With RPBE on r²SCAN+rVV10 geometries, we obtain for a polar Pca2_1 Hf0.5Zr0.5O2(001) slab between the N faces of two TiN(111) electrodes shorted together (8 cation planes thick, ordered alloy, rock-salt TiN strained to fit the film, abrupt single-domain model, polarization counted from cubic fluorite, with 1/2 O added and 1/2 H added for each outermost cation at its top interface, polarized toward the top interface) (remark: not checked against measurements; an electrode reconstructed) an electric field in the film perpendicular to the interfaces (positive in the polarisation direction) of 1.5 MV/cm. With optB86b-vdW on r²SCAN geometries, we obtain for a zinc dopant on a boron site in hexagonal HfB2 [P6/mmm, hexagonal] (rich limits set by the pure elements or spontaneous vacancies, ignoring other compounds) (remark: not checked against measurements; may not be converged with the cell's size) a dissolution energy of Zn from bulk Zn (Hf-rich) of 1.57 eV and a dissolution energy of Zn from bulk Zn (B-rich) of 3.13 eV. With binary-encounter-Bethe (BEB) theory on G0W0 levels//ωB97X-D3(BJ), we obtain for gaseous GaH2Et (name: ethyldihydridogallium) (remark: not checked against measurements) an incident electron energy at maximum ionization cross section of 72 eV. Calculations on a regular Ge-Ge bond with added NH near the interface of nitrided GeO2 on Ge(001) (1.1 Å into the Ge from interface 2) with HISS (remark: one site in one model; a lower structure may be missing; the defect moves or rebonds away from this site; not checked against measurements) yield a binding energy (positive if bound) relative to a free NH radical, charge 0 before and after of 3.52 eV, a NH binding energy (positive = bound), free-radical reference, Fermi level at the top of the Ge valence band of 3.52 eV, an E_bind (gas-phase NH radical reference, >0 = bound), EF at midgap of Ge of 3.52 eV and a binding energy of NH relative to the free radical (positive = bound), Fermi energy at the Ge conduction band edge of 3.52 eV. With transition-state theory with Eckart tunneling on PW6B95-D3(BJ)//ωB97X-D3(BJ), we obtain for the reaction of MoOCl3F with HF to form MoOCl2F2 and HCl in the gas phase (remark: the same calculation in ωB97M-V missed its lab check on rates) a log₁₀ of the rate coefficient in cm³ molecule⁻¹ s⁻¹ at 100 °C in the high-pressure limit of -18.0, a log₁₀ of the rate coefficient in cm³ molecule⁻¹ s⁻¹ at 200 °C in the high-pressure limit of -17.0, a log₁₀ of the rate coefficient in cm³ molecule⁻¹ s⁻¹ at 300 °C in the high-pressure limit of -16.4 and a log₁₀ of the rate coefficient in cm³ molecule⁻¹ s⁻¹ at 400 °C in the high-pressure limit of -15.9. With LAK on r²SCAN geometries, we obtain for a Zn atom (bonded to 4 O; 3.45 Å from the defect) at an O vacancy holding one H (charge -1; as H on metal; the missing O was bonded to 1 Ga and 3 Zn; nearest metals Ga at 1.6 Å, Zn at 1.7 Å, Zn at 2.1 Å, Zn at 2.2 Å and Zn at 3.0 Å) in amorphous Ga-Zn-O with Ga:Zn = 1:5 (remark: such values missed their lab check; a learned potential made the glass; it may ionize in a larger cell; metals trap two of the electrons, and in HSE06 such forms are almost never as stable as charge +1) a C_Q (e²qQ/h) of ⁶⁷Zn of 21.2 MHz. With ωB97M-V/SMD//B3LYP-D4, we obtain for aqueous-phase Si–N bond breaking by HF in silicon nitride modeled by the Si(OH)3-NHSiH3 cluster (2 further explicit waters, etchant at 1 mol/L, associative path) (remark: this method missed its lab check) a Gibbs free energy of association of the separated reactants into the reactant complex at 25 °C of 22.1 kJ mol⁻¹, a G_rel of the 1st TS (forming Si–F bond, 25 °C, zero at separated reactants) of 56.0 kJ mol⁻¹, a ΔG(separated reactants → intermediate adduct) at 25 °C of -13.9 kJ mol⁻¹, a Gibbs energy at 25 °C of the second transition state, where the silicon–nitrogen bond breaks, referenced to infinitely separated reactants of -1.1 kJ mol⁻¹ and a Gibbs free energy of the product complex relative to the separated reactants at 25 °C of -34.6 kJ mol⁻¹. With HSE06, we obtain for a germanium dopant on a selenium site in monoclinic As2Se3 [P21/c, monoclinic] (on the 4e site with 2 As neighbours at a mean 2.43 Å) (remark: a charge may not be stable) a charge-state transition level (+4/+2) referenced to the VBM of 0.02 eV and a charge-state transition level (+4/+2) under the CBM of 2.01 eV. With r²SCAN+rVV10, we obtain for the etch step CH2F2(g) → CH2F (on 1 O and 1 Sr) + F (on 2 Sr), with the surface's Ti-O and Sr-O parted (CH2F2 breaking its C-F bond) on (001)-oriented tetragonal SrTiO3 with a clean SrO-terminated surface (1.21 nm² cell) a difference in zero-point energy between the transition state and the adsorbed state (TS minus adsorbed) of -0.07 eV, a zero-point contribution to the energy of the transition state above the separated reactants of -0.04 eV, a zero-point correction to the adsorption energy before reaction of 0.03 eV and a zero-point energy correction to the reaction energy, from separated reactants to product of 0.01 eV. With HSE06 + one-dimensional multiphonon theory, we obtain for an iron dopant on an yttrium site in cubic Y2O3 [Ia-3, cubic] (on the Y site with 6 O neighbours at a mean 2.28 Å, net spin 3 μB at charge +2 and 4 μB at charge +1) (remark: the host also self-traps holes; such values missed their lab check badly, and real capture can be far faster) a hole-capture cross section of the +1 charge state at 300 K, direct multiphonon process of 5.6e-20 cm², a hole-capture cross section of the +1 charge state at 150 K, direct multiphonon process of 2.7e-21 cm², a hole-capture cross section of the +1 charge state at 450 K, direct multiphonon process of 2.4e-19 cm², a Cp (300 K, direct multiphonon capture, defect charge q = +1 before capture) of 3.8e-13 cm³/s and a thermal activation energy of σp near 300 K, hole capture by the defect in charge state +1 of 0.10 eV. Calculations on a Zn atom (neighbours O at 1.97 and 1.97 Å; H at 1.62 Å; nearest metal Ga at 2.74 Å; 1.22 Å from the defect) at an O vacancy holding one H (charge 0; as H on metal; the missing O was bonded to 1 Ga and 2 Zn; nearest metals Zn at 1.2 Å, Ga at 1.7 Å, Zn at 2.5 Å, Zn at 3.3 Å and Ga at 3.4 Å) in amorphous Ga-Zn-O with Ga:Zn = 1:2 with LAK on r²SCAN geometries (remark: not checked against measurements; a learned potential made the glass; it may ionize in a larger cell; the isotropic part lacks core polarization; this form is never the stable one in HSE06) yield an A_iso(⁶⁷Zn) of 36.0 MHz, a principal ⁶⁷Zn hyperfine coupling constant of smallest magnitude of 23.7 MHz, a ⁶⁷Zn hyperfine tensor eigenvalue of second-largest magnitude of 28.0 MHz and a ⁶⁷Zn hyperfine principal value (largest in magnitude) of 56.4 MHz. With transition-state theory on rev-vdW-DF2//r²SCAN+rVV10, we obtain for the reaction PHC(CH3)3* → PC(CH3)3* + H* (decomposition of an adsorbed fragment; the group's H moves to a surface Ge atom that is three or more bonds from its site, and its P atom bonds to a surface Ge atom that is two bonds from its site) at the two atoms of one dimer (Ge-PHC(CH3)3 and Ge-H) on otherwise clean Ge(001)-(2×1) surface (2.56 nm² cell) (remark: r2SCAN+rVV10 missed its lab check on barriers) a common logarithm of the reaction rate constant over the barrier (s⁻¹) at T = 300 °C of 2.5, a common logarithm of the reaction rate constant over the barrier (s⁻¹) at T = 400 °C of 4.0 and a common logarithm of the reaction rate constant over the barrier (s⁻¹) at T = 500 °C of 5.2.